Calculations on a surface Zr atom (bonded to 6 O, and to 2 Br of the adsorbate; 1.3 Å below the adsorbate-free surface's top heavy atom) beside reacted Br2 (split into Br (on Zr) and Br (on O and Zr)) on ZrO2(-111) (monoclinic, clean surface) (coverage 0.75 per nm²) with HSE06 ΔSCF on r2SCAN+rVV10 geometries (remark: its lab check passed, but had no case like this; other products may be lower; less sure for a transition metal in a compound) yield an EB(Zr 3d5/2) − EB(substrate Zr 3d5/2) of 0.03 eV.